Computed values

Au3In5Sn3Sb (space group Amm2, orthorhombic), -1.5% biaxial strain in the (001) plane
functional: GGA-PBEsol
longest Sb bond length in the first coordination shell: 3.127 angstrom
lattice strain perpendicular to the (001) planes: 2.191 %